{"compound": "Sr16BiSc15O40", "space_group": "Cm", "method": "r2SCAN", "formation energy per atom [eV per atom]": -3.33}
{"compound": "O₃PaRb", "space_group": "Pm3̄m", "method": "r2SCAN", "calculated E_g (direct) [eV]": 3.58}
{"compound": "Sc2TaB6", "space_group": "P6/mmm", "system": "(11-21) surface", "method": "r2SCAN+rVV10", "surface energy σ [J m-2]": 3.15}
{"compound": "DyCuIn", "space_group": "F-43m", "system": "(110) surface, slab: large", "method": "BEEF-vdW, on RPBE's structures", "ΔE_ads of Cl* (DFT, BEEF-vdW) [eV]": -2.74, "BEEF-vdW-computed energy of adsorption for OH [eV]": -2.11, "ΔE_Cl* − ΔE_OH* (BEEF-vdW) [eV]": -0.63}
{"compound": "Ge₂Li₅Zn₂", "space_group": "P3̄m1", "method": "r2SCAN", "shear elastic modulus [GPa]": 44, "Young's modulus E [GPa]": 102}
{"compound": "Mg₁₅PbS₃₂Zn₁₆", "space_group": "I4̄m2", "method": "r2SCANh", "volume per atom [Å³ per atom]": 21.4}
{"compound": "(111)-oriented CaSe₄Tm₂ surface", "space_group": "P2/m", "method": "r2SCAN", "H₂O adsorption energy ΔE_ads in the molecular state from r2SCAN [eV]": -1.04}
{"compound": "chalcopyrite silver gallium disulfide", "space_group": "I4̄2d", "measured": "formation enthalpy = -302.8 kJ/mol (298 K, EMF)", "method": "r2SCAN", "formation energy per atom [eV per atom]": -0.63}
{"compound": "Fe₄O₃₂P₈SnZn₇", "space_group": "P1", "method": "r2SCAN+U", "remark": "the magnetic order is undecided", "magnetization M [μB/atom]": 0.31}
{"compound": "ZrTiB4", "space_group": "P6/mmm", "method": "r2SCAN+rVV10", "bulk modulus B_0 [GPa]": 253}
{"compound": "Br₆Li₂Re", "space_group": "C2/m", "method": "HSE06", "calculated E_g (direct) [eV]": 2.80}
{"compound": "ScPd4Au4", "space_group": "I4/mmm", "method": "r2SCAN", "bulk modulus B_0 [GPa]": 161}
{"compound": "Ag₂Se₄SiZn", "space_group": "Pc", "method": "HSE06", "calculated VBM–CBM gap [eV]": 2.07}
{"compound": "BaTe₃Zr", "space_group": "Pnma", "method": "r2SCAN+rVV10", "bulk modulus B_0 [GPa]": 38}
{"compound": "Ir₂OsTe₈", "space_group": "P1̄", "method": "r2SCAN+rVV10", "volume per atom [Å³ per atom]": 24.4}
{"compound": "NaP₂S₆Sc", "space_group": "Fdd2", "method": "r2SCAN", "depth of the hole polaron level [eV]": 0.64, "E_ST(h⁺) [eV]": 0.23}